Simulation summary

Si(100)-(2×1) with Cl-Si-Si-Cl dimers versus OH-terminated amorphous SiO2 (4.1 groups/nm²), initial uptake of tricarbonyl(trimethylenemethane)ruthenium with no inhibitor, P_prec = 10 Pa
functional: transition-state theory on HSE06-D3(BJ)//r²SCAN+rVV10 (no better than guessing on published processes)
remark: r2SCAN+rVV10 missed its lab check on sticking probabilities; first steps on ideal surfaces, not a film's selectivity; one patch of a glass that a learned potential made; the limits are for a further step that takes 1 s or no time; the reference surface relaxed to a lower form; the slab has a lower form; this approach missed its lab check on selectivity
lower-bound log10 uptake selectivity (rate on Cl-terminated Si over rate on SiO2) at 250 °C: -12.0
lower-bound log10 uptake selectivity (rate on Cl-terminated Si over rate on SiO2) at 350 °C: -9.6
upper limit of the log10 uptake rate ratio, Cl-terminated Si vs. SiO2, at 250 °C: -9.8
upper limit of the log10 uptake rate ratio, Cl-terminated Si vs. SiO2, at 350 °C: -5.7